DFT results

Compound	Space group	Case	Theory	Result
(0001)-oriented Co3Ni2 surface	R-3m, rhombohedral	10.0 Å film	EAM (force field)	surface energy σ 1.79 J/m^2
AgCa2Cu3Sn4	C222, orthorhombic	-	r2SCAN	a 6.218 Å; b 6.240 Å; c lattice constant 11.21 Å
InTaO4	C2/m	Hf substituting for Ta, 1 in 6	PBEsol	total spin moment ms of the cell 0.999 Bohr magnetons; largest on-site spin moment 0.333 Bohr magnetons
ReSe4Zr	C2/m, monoclinic	two-dimensional crystal, 1 layer	HSE06	vacuum work function 5.53 eV